{"compound": "RbBaSrO₆I", "space_group": "R3", "method": "evGW0@r2SCAN", "computed minimum direct energy gap [eV]": 4.897}
{"compound": "Hf₂ZrSSe₅", "space_group": "P3m1", "system": "cell parameters taken from Hf₂TiSSe₅", "method": "HSE06+D3(BJ)", "computed minimum direct energy gap [eV]": 1.718}
{"compound": "CaSiSeO₆", "space_group": "P312", "system": "cell parameters taken from CaGeSeO₆", "method": "HISS+SOC", "computed minimum direct energy gap [eV]": 6.428}
{"compound": "Mg₂TaN₃", "space_group": "C2/c", "method": "PBEsol", "computed minimum direct energy gap [eV]": 2.340}
{"compound": "Be2Hg2Zn3Te7", "space_group": "R3m", "method": "HSE06", "computed minimum direct energy gap [eV]": 1.401}
{"compound": "Sc₄TiO₈", "space_group": "C2/m", "system": "+1.5% isotropic strain within the (010) plane", "method": "DD-r2SCANH", "computed minimum direct energy gap [eV]": 5.382}
{"compound": "InAl3PSb3", "space_group": "R3m", "method": "mBEEF", "computed minimum direct energy gap [eV]": 1.212}
{"compound": "MgSn3O4", "space_group": "Amm2", "method": "HLE17", "computed minimum direct energy gap [eV]": 2.903}
{"compound": "Ga3Al2PAs4", "space_group": "R3m", "system": "on the lattice of In3Al2PAs4", "method": "AM05", "computed minimum direct energy gap [eV]": 0.154}
{"compound": "CuAu-ordered copper gallium disulfide", "space_group": "P4̄m2", "system": "cell parameters taken from CuAlS₂", "method": "LDA", "computed minimum direct energy gap [eV]": 0.603, "lab value": "unstrained CuGaS2 (chalcopyrite, I-42d): band gap = 2.5 eV"}
{"compound": "Br2ICl", "space_group": "C2/m", "system": "-3% biaxial strain in the (001) plane", "method": "HSE06+D3", "computed minimum direct energy gap [eV]": 2.255, "E_strain [meV per atom]": 3.052, "mean biaxial stress (tension positive) [GPa]": -0.443}
{"compound": "LiPbNO", "space_group": "R3m", "method": "r2SCANh", "computed minimum direct energy gap [eV]": 0.664}